Calculated properties

r²SCAN + spin-orbit coupling run on lead sulphate [Pnma], n-type conduction finished: highest power factor over relaxation time (300 K) = 14 ×10¹⁰ W/(m K² s), highest power factor over relaxation time (600 K) = 23 ×10¹⁰ W/(m K² s), highest power factor over relaxation time (900 K) = 27 ×10¹⁰ W/(m K² s)
r²SCAN+rVV10 run on Ge1 P2 Se6 [R3], 600 K finished: lattice thermal conductivity (a) = 1.8 W/(m K), lattice thermal conductivity (b) = 1.8 W/(m K), lattice thermal conductivity (c) = 0.50 W/(m K)
r²SCAN + spin-orbit coupling run on Au2 Ba1 S2 [I41/amd], mobile holes (h⁺) finished: highest power factor over relaxation time (300 K) = 16 ×10¹⁰ W/(m K² s), highest power factor over relaxation time (600 K) = 31 ×10¹⁰ W/(m K² s), highest power factor over relaxation time (900 K) = 43 ×10¹⁰ W/(m K² s)
r2SCAN meta-GGA run on Ag1 F3 Pd1 [P21/m] finished: mean on site force constant (Ag) = 64 N/m, mean on site force constant (Pd) = 377 N/m, mean on site force constant (F) = 122 N/m